compound	symmetry	method	ΔG_OH* [eV]	Gibbs free energy change for converting adsorbed OH to adsorbed O [eV]	absolute difference between 1.6 eV and the free energy change of the OH-to-O step [eV]
CuSO4·H2O	P-1	r²SCAN	2.19	2.49	0.89